First-principles data

Compound & Space group & System & Method & Remark & Result \\
\hline
Au3Ag2 & C2/m & under 2 GPa & WC & - & computed energy band gap 0.00 eV \\
Ca2NiP & Amm2 & - & optB88-vdW & doubtful: it includes the strain energy of another functional's geometry & formation enthalpy -0.76 eV per atom \\
Ni3Zn3Al & R-3m & - & r2SCAN & - & ab-plane electron-phonon resistivity at 300 K 16.05 μΩ-cm; phonon-limited resistivity along the c axis at 300 K 14.42 μΩ-cm; electron-phonon coupling parameter 0.255; electronic mean free path ℓ at 300 K 9.457 nm \\
CsCl-type ZrZn & - & - & r2SCAN & - & average DOS within approximately ±0.2 eV of the Fermi level 0.234 states/eV per atom; ⟨ρλ⟩ (orientational average) 61.36 10⁻¹⁶ Ω m² \\
Pd4Au & Immm & +1% equibiaxial strain in (010) & HSEsol & - & average DOS within approximately ±0.2 eV of the Fermi level 0.892 states/eV per atom; strain energy 0.673 meV/atom; direction-averaged in-plane stress σ_ip (positive for tension) 0.917 GPa \\
In4P2AsSb & P3m1 & - & SOGGA & without LO-TO splitting & maximum zone-center phonon frequency (no LO-TO splitting) 314 cm^-1 \\
TaNbAg & P4/nmm & - & PBEsol & - & V/N 17.3 Å³/atom \\
CaMgSe2 & P4/mmm & - & PET-OMAD-S+D3(BJ) (machine-learned potential) & - & formation enthalpy -1.65 eV per atom \\
BaLaSn2O6 & Fm-3m & - & SevenNet-l3i5 (machine-learned potential) & - & v_L (polycrystal) 5.944 km/s; isotropic aggregate V_S 3.343 km/s; θ_D^el 450.6 K \\
VWRhPd & Pmmm & - & MACE-MPA-0 (machine-learned potential) & without LO-TO splitting & maximum zone-center phonon frequency (no LO-TO splitting) 213 cm^-1 \\
NbMoCu & P4/nmm & - & r2SCAN & - & D_calc 9.195 g/cc; mean distance to the closest neighbouring atom 2.665 Å; lattice parameter a 3.208 Å; unit-cell parameter c 8.856 Å; average distance from the Nb site to its 9 nearest neighbors 2.728 Å \\
Nb3W2Mo4 & P-3m1 & - & r2SCAN & - & bulk resistivity at room temperature 5.3 μΩ-cm \\
Ta5Nb3Pt2 & Amm2 & - & MACE-MPA-0 (machine-learned potential) & - & G_Hill 55.53 GPa; isotropic Young's modulus in the Voigt–Reuss–Hill (VRH) scheme 152.4 GPa; max. Γ phonon freq. (computed cell) 186.7 cm^-1; ΔE_mix vs. Fmmm Nb4Pt and Fmmm Ta4Pt -0.771 meV/atom; ν_VRH 0.372; v_L (polycrystal) 4.295 km/s \\
PtPd5 & Cmmm & - & AM05 & - & average DOS within approximately ±0.2 eV of the Fermi level 2.023 states/eV per atom \\
Ga3Al2N5 & I-4m2 & under 6 GPa & r2SCAN & - & V/N 10.7 Å³/atom \\
K2PtC2 & P-3m1 & - & PET-OMAD-S (machine-learned potential) & - & formation enthalpy -0.03 eV per atom \\
zinc-blende cobalt mononitride & - & - & HISS & - & average DOS within approximately ±0.2 eV of the Fermi level 0.613 states/eV per atom; Fermi-surface average of v_F 5.681 10⁵ m/s \\
Zn3Al & Cmmm & - & vdW-DF-cx & doubtful & average DOS within approximately ±0.2 eV of the Fermi level 0.270 states/eV per atom \\
CuBi2F8 & C2/m & - & BLYP+U & - & max. atomic spin moment m_s 0.837 μ_B \\
Ni2AuAg3 & P4/mmm & - & PBEsol & - & average DOS within approximately ±0.2 eV of the Fermi level 1.021 states/eV per atom; spin polarization around the Fermi energy -35.03 %; G_Hill 42.42 GPa; isotropic Young's modulus in the Voigt–Reuss–Hill (VRH) scheme 116.6 GPa; elastic tensor component C11 218.6 GPa; elastic tensor component C12 110.8 GPa \\
CuPt-ordered InGaP2 & R3m & +3% biaxial strain in the (10-10) plane, other dimensions held & r2SCAN & - & mean distance to the closest neighbouring atom 2.451 Å; shortest In–neighbor distance in the first coordination shell 2.536 Å; largest In–ligand distance in the first coordination shell 2.622 Å \\
Sr2CoAuP & P4/mmm & - & PBEsol & - & V/N 26.4 Å³/atom \\
Mg2CuAlSe4 & I-42m & -1.5% equibiaxial strain in (100) & SOGGA & - & lowest zone-center optical phonon frequency (negative if imaginary) 53.97 cm^-1 \\
SrZrP2O8 & C2/m & on the lattice of BaZrP2O8 & r2SCAN & - & mean distance to the closest neighbouring atom 1.678 Å; average distance from the Sr site to its 6 nearest neighbors 2.767 Å \\